P63/mmc Ti2AlN(0001) on F-43m ZnS(110) was studied in r2SCAN+rVV10 with HSE06 band edges (remark: this method failed a lab check: a barrier's change between two metals on one substrate), where its electron barrier equals 0.663 eV and its hole barrier equals 2.74 eV. Within r2SCAN+rVV10 with HSE06 band edges, LaCd(110) on Bi₂In₄S₉(001) (remark: this method failed a lab check: a barrier's change between two metals on one substrate) is found to have an electron barrier of 0.662 eV and a hole barrier of 1.64 eV.